r²SCAN predicts that Ge_i migration in tantalum disilicide [P6_222] has a magnetic moment of Ge in the lowest-energy state of 0.0 μ_B, a relaxation volume Ω_rel of the lowest-energy state of 20.2 Å3, a shortest Ge–Si interatomic distance in the most stable configuration of 2.47 Å and a shortest Ge–Ta interatomic distance in the most stable configuration of 2.60 Å.

r²SCAN predicts that Ge occupying the Al site at the (110) glide plane, sheared to the top of the [001] slip barrier, in ruthenium aluminide [Pm-3m] (remark: this method probably overstates the magnetism) has a magnetic moment of the germanium atom on the lattice site closest to the fault of 0.00 μ_B and a magnetic moment of Ge far from the fault of 0.00 μ_B.